DFT results

formula; symmetry; case; theory; remark; result
Pt0.524Au0.476Al2; #225; random solid solution; DFT (r2SCAN); -; "enthalpy of mixing -7.9 meV atom⁻¹; regular-solution interaction parameter -0.095 eV per shared site; density ρ 7.85 g/cm³; deviation from Vegard's law, (V − V_Vegard)/V_Vegard 0.2 %"
Zn0.067Pb0.933Se; #225; random solid solution; r2SCAN+rVV10; -; "enthalpy of mixing 10.2 meV atom⁻¹; regular-solution interaction parameter 0.326 eV per shared site; density ρ 8.02 g/cm³; deviation from Vegard's law, (V − V_Vegard)/V_Vegard 1.8 %"
AgGa0.5In0.5Se2; #122; random solid solution; r2SCAN+rVV10; -; "enthalpy of mixing 2.9 meV atom⁻¹; regular-solution interaction parameter 0.046 eV per shared site; density ρ 5.72 g/cm³; deviation from Vegard's law, (V − V_Vegard)/V_Vegard -0.1 %"
Ru0.133Al0.867As; #216; random solid solution; DFT (r2SCAN); -; "enthalpy of mixing 84.2 meV atom⁻¹; regular-solution interaction parameter 1.458 eV per shared site; density ρ 4.10 g/cm³; deviation from Vegard's law, (V − V_Vegard)/V_Vegard 0.7 %"
PtS0.743Se1.257; #164; random solid solution; r2SCAN+rVV10; -; "enthalpy of mixing 7.0 meV atom⁻¹; regular-solution interaction parameter 0.045 eV per shared site; density ρ 8.62 g/cm³; deviation from Vegard's law, (V − V_Vegard)/V_Vegard 1.0 %"
Ta2V0.25Ni0.75O6; #136; random solid solution; r2SCAN+U; -; "enthalpy of mixing 0.4 meV atom⁻¹; regular-solution interaction parameter 0.020 eV per shared site; density ρ 8.33 g/cm³; deviation from Vegard's law, (V − V_Vegard)/V_Vegard 0.0 %"
Ag0.25Cu0.75InTe2; #122; random solid solution; r2SCAN+rVV10; -; "enthalpy of mixing 3.3 meV atom⁻¹; regular-solution interaction parameter 0.070 eV per shared site; density ρ 6.02 g/cm³; deviation from Vegard's law, (V − V_Vegard)/V_Vegard 0.0 %"
Ge0.75Pb0.25Se; Pnma; random alloy; r2SCAN+rVV10; -; "enthalpy of mixing 17.0 meV atom⁻¹; regular-solution interaction parameter 0.182 eV per shared site; density ρ 6.11 g/cm³; deviation from Vegard's law, (V − V_Vegard)/V_Vegard 0.9 %"
Ru0.5V1.5O5; #59; random solid solution; r2SCAN+rVV10; -; "enthalpy of mixing 42.9 meV atom⁻¹; regular-solution interaction parameter 0.800 eV per shared site; density ρ 3.97 g/cm³; deviation from Vegard's law, (V − V_Vegard)/V_Vegard -0.4 %"
Lu1.5Sc0.5O3; #206; random solid solution; DFT (r2SCAN); -; "enthalpy of mixing 11.2 meV atom⁻¹; regular-solution interaction parameter 0.149 eV per shared site; density ρ 8.26 g/cm³; deviation from Vegard's law, (V − V_Vegard)/V_Vegard 0.1 %"
Zr0.625V0.375O2; P21/c; random alloy; DFT (r2SCAN); The cell didn't keep the structure that is given, since its atoms lie 0.33 Å (rms) from their sites, so its values are those of a distorted form; "enthalpy of mixing 31.8 meV atom⁻¹; regular-solution interaction parameter 0.407 eV per shared site; net magnetic spin moment μ_spin 0.12 μB/atom; density ρ 5.45 g/cm³; deviation from Vegard's law, (V − V_Vegard)/V_Vegard 2.1 %"
Ti2In0.75Ga0.25N; #194; random solid solution; DFT (r2SCAN); -; "enthalpy of mixing 7.0 meV atom⁻¹; regular-solution interaction parameter 0.149 eV per shared site; density ρ 6.35 g/cm³; deviation from Vegard's law, (V − V_Vegard)/V_Vegard 0.0 %"
AgSc0.5In0.5O2; #166; random solid solution; DFT (r2SCAN); -; "enthalpy of mixing 15.6 meV atom⁻¹; regular-solution interaction parameter 0.250 eV per shared site; density ρ 6.38 g/cm³; deviation from Vegard's law, (V − V_Vegard)/V_Vegard 0.2 %"
Ga1.5Sb0.5O3; C2/m; random alloy; DFT (r2SCAN); The cell didn't keep the structure that is given, since its atoms moved up to 1.4 Å from their sites, so its values are those of a distorted form; "enthalpy of mixing 78.1 meV atom⁻¹; regular-solution interaction parameter 1.042 eV per shared site; density ρ 5.96 g/cm³; deviation from Vegard's law, (V − V_Vegard)/V_Vegard 0.9 %"
CuAlS0.208Te1.792; #122; random solid solution; r2SCAN+rVV10; -; "enthalpy of mixing 19.2 meV atom⁻¹; regular-solution interaction parameter 0.412 eV per shared site; density ρ 5.21 g/cm³; deviation from Vegard's law, (V − V_Vegard)/V_Vegard -0.1 %"
As1.8Bi0.2Te3; #166; random solid solution; r2SCAN+rVV10; -; "enthalpy of mixing 3.9 meV atom⁻¹; regular-solution interaction parameter 0.108 eV per shared site; density ρ 6.27 g/cm³; deviation from Vegard's law, (V − V_Vegard)/V_Vegard 2.3 %"
YV0.875Ti0.125O3; #62; random solid solution; r2SCAN+U; -; "enthalpy of mixing -3.1 meV atom⁻¹; regular-solution interaction parameter -0.142 eV per shared site; net magnetic spin moment μ_spin 0.37 μB/atom; density ρ 5.50 g/cm³; deviation from Vegard's law, (V − V_Vegard)/V_Vegard 0.0 %"
Ag0.375Cu0.625GaS2; #122; random solid solution; DFT (r2SCAN); -; "enthalpy of mixing 13.1 meV atom⁻¹; regular-solution interaction parameter 0.223 eV per shared site; density ρ 4.52 g/cm³; deviation from Vegard's law, (V − V_Vegard)/V_Vegard -0.1 %"
Mg0.371Hg0.629Te; #216; random solid solution; r2SCAN+rVV10; -; "enthalpy of mixing 11.7 meV atom⁻¹; regular-solution interaction parameter 0.100 eV per shared site; density ρ 6.37 g/cm³; deviation from Vegard's law, (V − V_Vegard)/V_Vegard -0.1 %"
LaDyO3; #206; random solid solution; DFT (r2SCAN); -; "enthalpy of mixing 25.0 meV atom⁻¹; regular-solution interaction parameter 0.250 eV per shared site; density ρ 7.01 g/cm³; deviation from Vegard's law, (V − V_Vegard)/V_Vegard -0.2 %"
Cu2CdGeTe2Se2; #121; random solid solution; r2SCAN+rVV10; -; "enthalpy of mixing 14.4 meV atom⁻¹; regular-solution interaction parameter 0.115 eV per shared site; density ρ 5.93 g/cm³; deviation from Vegard's law, (V − V_Vegard)/V_Vegard 0.0 %"
Sn0.238Ti0.762O2; P42/mnm; random alloy; DFT (r2SCAN); -; "enthalpy of mixing 19.4 meV atom⁻¹; regular-solution interaction parameter 0.321 eV per shared site; density ρ 4.94 g/cm³; deviation from Vegard's law, (V − V_Vegard)/V_Vegard 0.5 %"
In0.246Ga0.754P; F-43m; random alloy; r2SCAN+rVV10; -; "enthalpy of mixing 17.6 meV atom⁻¹; regular-solution interaction parameter 0.190 eV per shared site; density ρ 4.35 g/cm³; deviation from Vegard's law, (V − V_Vegard)/V_Vegard -0.1 %"
Mo0.25Ga0.75P; #216; random solid solution; DFT (r2SCAN); -; "enthalpy of mixing 76.1 meV atom⁻¹; regular-solution interaction parameter 0.811 eV per shared site; density ρ 4.41 g/cm³; deviation from Vegard's law, (V − V_Vegard)/V_Vegard -0.2 %"